formula; symmetry; functional; volume per atom [Å³/atom]
Zr4RhIr2; R-3m; r2SCAN; 19.6